Simulation summary

With DFT (LDA), we obtain for cubic Laves phase NpNi₂ a density of electronic states g(E) within roughly 0.4 eV on either side of the Fermi level of 2.002 states/eV per atom, a spin polarisation near the Fermi level of 53.23 % and a maximum spin magnetic moment on a single atom of 2.832 μ_B.